Computed values

compound; space group; case; theory; remark; result
hexagonal silicon carbide (SiC); #186; Nb_Si at the Si core of the basal-plane 90° Shockley partial dislocation, 4H polytype, Burgers vector 1/3⟨1-100⟩, line along ⟨11-20⟩, glide plane (0001), core structure: glide set, with the double-period reconstruction, one defect per 12.3 Å of line; HSE06 on r2SCAN geometries; the same calculation in r2SCAN missed its lab check in Si; "dislocation binding energy for a Fermi level 0.6 eV above the valence band maximum, positive if attractive 1.00 eV; dislocation binding energy for a Fermi level 2.91 eV above the valence band maximum, positive if attractive 1.68 eV"
monoclinic ScAl7N8; #8; Mn_i center, ordered alloy, chemical potentials referenced to the elemental phases; r2SCAN with HSE06 band edges; "a lower state may be missing; not checked against measurements"; "defect formation energy at mid-gap 4.44 eV; lowest-formation-energy charge state at midgap 2 e"
silicon (Si); -; Si_i-Bi_Si associate, charge 0, spin 1/2, about Cs symmetry, nucleus: Si with 4 Si at 2.32 to 2.37 Å, 5.11 Å from the atom with the most spin, mean of 2 alike; PBEsol on HSE06 geometries; the isotropic part lacks core polarization; "²⁹Si isotropic hyperfine coupling constant -40.3 MHz; axial spin-dipolar term b of the ²⁹Si A-tensor (A∥ = a_iso + 2b) -2.40 MHz"
alpha-alumina; -; Y_Al-N_O associate, charge +1, atom: Y with 9 O at 2.08 to 3.07 Å and 1 N at 2.19 Å, part of the defect; HSE06 ΔSCF on r2SCAN geometries; such values missed their lab check, which had only other elements; Y 3d XPS chemical shift vs. Y on the Al site (q = 0) 0.89 eV
m-hafnium oxide; -; Ni_i center, global-minimum configuration found for each charge state; DD-r2SCAN; not checked against measurements; "lowest principal elastic dipole moment at charge 0 (positive sign: defect expands the lattice) 3.6 eV; intermediate eigenvalue of the elastic dipole tensor in charge state 0 (positive for lattice expansion) 5.1 eV; largest principal value of the elastic dipole tensor in charge state 0 (positive for lattice expansion) 13.7 eV"
clean 2×2-reconstructed AlN(0001) with aluminum adatoms; -; "reaction AsH3(g) → AsH2* + H* (dissociative adsorption; AsH2 goes to the Al rest atom and H to the Al adatom) at an adatom and the nearest rest atom (bare Al and bare Al), lateral cell size 1.00 nm²"; r2SCAN+rVV10; -; "change in the supercell dipole moment along the outward surface normal from the pre-reaction surface to the TS 0.11 e Å; Hirshfeld charge on the reacting As atom in the transition state 0.08 e; Hirshfeld charge on the reacting H atom in the transition state -0.05 e"
silanol-terminated SiO2 (α-cristobalite, (101) face) with 4.9 single ≡Si–OH sites per nm²; -; "I atom (bonded to In; accepting an H bond from O; one of 3 alike) of intact adsorbed InI3, adsorption density 0.61 nm⁻²"; PBEsol ΔSCF on r2SCAN+rVV10 geometries; not checked against measurements; ΔBE(I 3d5/2) vs. I bonded to In in InI3(g) -0.82 eV
diffusion of Hf along the Σ11 (113)[1-10] symmetric tilt GB in fcc Rh; -; -; r²SCAN; this method missed its lab check; ΔE_seg (reference: most stable solute site in bulk Rh, negative = segregation favored) -0.22 eV